WZrSe₄ [Cmm2, #35] by PET-MAD-S 1.6 (machine-learned potential) (remark: doubtful: it includes the strain energy of another functional's geometry) → E_f -0.95 eV per atom
NbWTe5 [P21/m] by r2SCAN+rVV10 → E_f -0.25 eV per atom
TaTiIr₁₀ [Pmmm, #47] by LDA (remark: doubtful: it includes the strain energy of another functional's geometry) → E_f -0.41 eV per atom
FePt3Ni8 [P2/m] by PET-OMat-S (machine-learned potential) → E_f -0.11 eV per atom